zinc-blende ZnS (space group F-43m), (110) surface, 9.5 Å film / RPBE / surface energy σ 0.42 J m-2
SSeZr(110) surface (space group Imma), 10.7 Å slab / RPBE (remark: doubtful: it includes the strain energy of another functional's geometry) / surface energy σ 0.34 J m-2
AgLiMg2(110) surface (space group Fm-3m), 11.8 Å slab / WC (remark: doubtful: it includes the strain energy of another functional's geometry) / surface energy σ 0.90 J m-2
WC-type NNb(11-20) surface, 5.9 Å slab / PET-MAD-S 1.6 (machine-learned potential) / surface energy σ 3.24 J m-2
TiW4(001) surface (space group C2/m), 8.2 Å slab / DFT-PBEsol / surface energy σ 4.04 J m-2
FeSe(11-20) surface (space group P63/mmc), 7.4 Å slab / DFT-PBEsol / surface energy σ 0.75 J m-2
rock-salt BaSe (space group Fm-3m), (110) surface, 14.1 Å film / SevenNet-l3i5 (machine-learned potential) / surface energy σ 0.54 J m-2
rammelsbergite (NiAs2) (space group Pnnm), (001) surface, 8.9 Å film / DFT-PBEsol / surface energy σ 1.24 J m-2
CuPt-ordered In0.5Ga0.5P(11-20) surface (space group R3m), 6.1 Å slab / PBEsol+D3(BJ) (remark: doubtful: it includes the strain energy of another functional's geometry) / surface energy σ 1.02 J m-2
LiPd2Sb(110) surface (space group Fm-3m), 9.0 Å slab / MACE-MPA-0 (machine-learned potential) / surface energy σ 0.67 J m-2
AsGePZn(11-20) surface (space group R3m), 6.0 Å slab / SevenNet-0 (machine-learned potential) / surface energy σ 0.39 J m-2
reidite (ZrSiO4) (space group I41/a), (001) surface, 5.2 Å film / DFT-PBEsol / surface energy σ 1.06 J m-2
B2CNi2Y(100) surface (space group I4/mmm), 5.3 Å slab / DFT-PBE / surface energy σ 2.14 J m-2
MgZnO2 (space group P3m1), (11-20) surface, 6.5 Å film / rigid-ion Morse (force field) / surface energy σ 1.27 J m-2
GeIrNiSi(010) surface (space group Pmc21), 5.9 Å slab / PET-OMat-S (machine-learned potential) / surface energy σ 2.30 J m-2
HfPtSi2(100) surface (space group Pmn21), 4.1 Å slab / DFT-PBE / surface energy σ 1.17 J m-2